Simulation summary

[DFT (r2SCAN)] potassium lanthanum sulfide in R-3m, No. 166, (11-20)-oriented surface, 8.5 Å film: surface energy = 0.71 J/m^2
[HSEsol+SOC] GaCu2Ni3 in Cmmm, No. 65, (100)-oriented surface, 3.7 Å film (remark: doubtful: it includes the strain energy of another functional's geometry): surface energy = 2.01 J/m^2
[PET-OMat-S (machine-learned potential)] In3Ni7 in C2/m, No. 12, (100)-oriented surface, 6.5 Å film: surface energy = 1.28 J/m^2
[r²SCAN+SOC] Zn4Ag in C2/m, No. 12, (001)-oriented surface, 16.5 Å film (remark: doubtful: it includes the strain energy of another functional's geometry): surface energy = 0.92 J/m^2